Calculated properties

monoclinic Rb2Cu2ZrSe4 [#12] by r2SCAN+rVV10 => interband ε2 (0.5 eV) 0.58, interband ε2 (0.75 eV) 0.29, interband ε2 (1 eV) 1.1, interband ε2 (1.25 eV) 1.2, interband ε2 (1.5 eV) 4.0, interband ε2 (2 eV) 7.5
orthorhombic BaInBi3 [#31] by r2SCAN+rVV10 => interband ε2 (0.5 eV) 54, interband ε2 (0.75 eV) 49, interband ε2 (1 eV) 36, interband ε2 (1.25 eV) 27, interband ε2 (1.5 eV) 22, interband ε2 (2 eV) 17
LuPt2Be [Cmcm] by r2SCAN => interband ε2 (3 eV) 15, interband ε2 (5 eV) 7.0
monoclinic MgPd4Cu [#12] by r2SCAN => interband ε2 (0.5 eV) 36, interband ε2 (0.75 eV) 33, interband ε2 (1 eV) 27, interband ε2 (1.25 eV) 24, interband ε2 (1.5 eV) 21, interband ε2 (2 eV) 15
hexagonal Zr3Ti3GeSi2 [#189] by r2SCAN => interband ε2 (3 eV) 16, interband ε2 (5 eV) 8.9
tetragonal SrAg2Al2 [#139] by r2SCAN => interband ε2 (0.5 eV) 40, interband ε2 (0.75 eV) 42, interband ε2 (1 eV) 27, interband ε2 (1.25 eV) 24, interband ε2 (1.5 eV) 19, interband ε2 (2 eV) 12
Zr6CuAu [Pm-3] by r2SCAN => interband ε2 (3 eV) 11, interband ε2 (5 eV) 6.7
tetragonal Zr2TiPdN [#123] by r2SCAN => interband ε2 (3 eV) 10, interband ε2 (5 eV) 8.3
hexagonal AuNbS2 [#194] by r2SCAN => interband ε2 (0.5 eV) 0.00, interband ε2 (0.75 eV) 1.0, interband ε2 (1 eV) 7.1, interband ε2 (1.25 eV) 9.5, interband ε2 (1.5 eV) 9.2, interband ε2 (2 eV) 12
orthorhombic AgZnGa2 [#53] by r2SCAN => interband ε2 (3 eV) 10, interband ε2 (5 eV) 2.7
tetragonal Ag3FeO4 [#121] by r2SCAN+U => interband ε2 (3 eV) 2.9, interband ε2 (5 eV) 2.1
tetragonal VIr4Ga3 [#139] by r2SCAN => interband ε2 (0.5 eV) 66, interband ε2 (0.75 eV) 51, interband ε2 (1 eV) 33, interband ε2 (1.25 eV) 30, interband ε2 (1.5 eV) 37, interband ε2 (2 eV) 33
ZrTi6Mo2 [P-3m1] by r2SCAN => interband ε2 (3 eV) 18, interband ε2 (5 eV) 9.7
tetragonal ScHfZrRh [#99] by r2SCAN => interband ε2 (3 eV) 12, interband ε2 (5 eV) 9.3
Ti6IrPt [Pm-3] by r2SCAN => interband ε2 (0.5 eV) 94, interband ε2 (0.75 eV) 61, interband ε2 (1 eV) 41, interband ε2 (1.25 eV) 40, interband ε2 (1.5 eV) 41, interband ε2 (2 eV) 27
orthorhombic Sc3SnSe2 [#71] by r2SCAN => interband ε2 (3 eV) 11, interband ε2 (5 eV) 6.9
monoclinic Ta5Ru6Sn [#10] by r2SCAN => interband ε2 (3 eV) 28, interband ε2 (5 eV) 15
tetragonal MgAg9Ga2 [#123] by r2SCAN => interband ε2 (3 eV) 6.3, interband ε2 (5 eV) 3.8
orthorhombic Cu3Ag3Zn2 [#38] by r2SCAN => interband ε2 (0.5 eV) 35, interband ε2 (0.75 eV) 17, interband ε2 (1 eV) 30, interband ε2 (1.25 eV) 28, interband ε2 (1.5 eV) 11, interband ε2 (2 eV) 4.7
HfRh7As2 [I4/mmm] by r2SCAN => interband ε2 (3 eV) 15, interband ε2 (5 eV) 12
moncheite (platinum ditelluride) by r2SCAN+rVV10 => interband ε2 (3 eV) 11, interband ε2 (5 eV) 6.2
tetragonal SrCuAlSi2 [#119] by r2SCAN => interband ε2 (0.5 eV) 15, interband ε2 (0.75 eV) 12, interband ε2 (1 eV) 12, interband ε2 (1.25 eV) 12, interband ε2 (1.5 eV) 16, interband ε2 (2 eV) 18
orthorhombic SmPtGe [#62] by r2SCAN => interband ε2 (3 eV) 11, interband ε2 (5 eV) 11
Sc2Ni3Ge4 [Cmce] by r2SCAN => interband ε2 (3 eV) 15, interband ε2 (5 eV) 11
tetragonal NiCuAs [#129] by r2SCAN => interband ε2 (0.5 eV) 55, interband ε2 (0.75 eV) 36, interband ε2 (1 eV) 20, interband ε2 (1.25 eV) 14, interband ε2 (1.5 eV) 17, interband ε2 (2 eV) 13
Ba6Sr2RhAu [Fm-3m] by r2SCAN => interband ε2 (0.5 eV) 36, interband ε2 (0.75 eV) 34, interband ε2 (1 eV) 23, interband ε2 (1.25 eV) 21, interband ε2 (1.5 eV) 13, interband ε2 (2 eV) 8.1
hexagonal ordered Mg2PdIn0.5Ga0.5 [#187] by r2SCAN => interband ε2 (3 eV) 15, interband ε2 (5 eV) 4.0
tetragonal La2PdPt4Si3 [#115] by r2SCAN => interband ε2 (0.5 eV) 66, interband ε2 (0.75 eV) 32, interband ε2 (1 eV) 29, interband ε2 (1.25 eV) 22, interband ε2 (1.5 eV) 17, interband ε2 (2 eV) 15
tetragonal Ta2Pd9Sn [#123] by r2SCAN => interband ε2 (0.5 eV) 55, interband ε2 (0.75 eV) 28, interband ε2 (1 eV) 32, interband ε2 (1.25 eV) 29, interband ε2 (1.5 eV) 33, interband ε2 (2 eV) 38
tetragonal Pd7InSi2 [#139] by r2SCAN => interband ε2 (0.5 eV) 100, interband ε2 (0.75 eV) 43, interband ε2 (1 eV) 26, interband ε2 (1.25 eV) 26, interband ε2 (1.5 eV) 27, interband ε2 (2 eV) 18
orthorhombic Zr3RhPd2 [#65] by r2SCAN => interband ε2 (3 eV) 8.0, interband ε2 (5 eV) 13
Ti2MoMn3 [P4/mmm] by r2SCAN => interband ε2 (3 eV) 30, interband ε2 (5 eV) 13